DFT results

Task: estimate the HSE06 result for a neutral phosphorus monovacancy in CaCo$_4$P$_2$ (calcium cobalt phosphide) in P4$_2$/mnm, #136 (28-atom cell) (remark: doubtful: the cells may be in different spin or electronic states, so their differences needn't come from the stated change).
Answer: mean density of states in a window of roughly ±0.4 eV centred on E$_F$ 0.212 states/eV per atom and total spin moment per cell 27.56 μ_B

Task: estimate the HSE06 result for a (110)-oriented surface of AgCuAl$_3$ intermetallic in I4mm, #107 (7.9 Å film) (remark: doubtful: it includes the strain energy of another functional's geometry).
Answer: surface energy γ 1.08 J/m2

Task: estimate the r2SCAN result for a neutral zinc antisite on the gold site in Au$_2$Cu$_3$Zn$_3$ intermetallic in Pmmm, #47 (32-atom cell).
Answer: mean density of states in a window of roughly ±0.4 eV centred on E$_F$ 0.262 states/eV per atom

Q: What does BLYP give for GeBi$_2$Se$_4$ in R-3m, #166 (under +0.8% of biaxial strain in the (0001) plane (on the ordered crystal's own axes))?
A: The mean density of states in a window of roughly ±0.4 eV centred on E$_F$ is 0.462 states/eV per atom.